According to r2SCAN+rVV10, Cs2KPa3S8 in Cm has a net magnetic moment μ of 0.1 μ_B/atom.
At the r2SCAN+U level, CaFe2O2(AsO4)2 in C2/m shows a net magnetic moment μ of 0.0 μ_B/atom.
At the r2SCAN+rVV10 level, Fr3NpCl6 in C2/m shows a net magnetic moment μ of 0.4 μ_B/atom.
At the r²SCAN level, ZrNbO4 in Cmmm shows a net magnetic moment μ of 0.0 μ_B/atom.
According to r2SCAN+rVV10, KInNbCl6 in P-31c has a net magnetic moment μ of 0.1 μ_B/atom.
At the r²SCAN level, Pa2F9 in I-43m shows a net magnetic moment μ of 0.0 μ_B/atom.
At the r2SCAN+U+rVV10 level, TlPbTiBr6 in P1 shows a net magnetic moment μ of 0.1 μ_B/atom.
According to r2SCAN+U, BaPuO4(OH)·H2O in P-1 has a net magnetic moment μ of 0.0 μ_B/atom.
At the r²SCAN level, EuSbF8 in P21/m shows a net magnetic moment μ of 0.6 μ_B/atom.
At the r2SCAN+rVV10 level, Cs4LiCa3Br12 in Im-3m shows a net magnetic moment μ of 0.0 μ_B/atom.
According to r²SCAN, LaMn10Si2 in C2 has a net magnetic moment μ of 0.0 μ_B/atom.
According to r2SCAN+rVV10, La5CoBi2 in Pbam has a net magnetic moment μ of 0.0 μ_B/atom.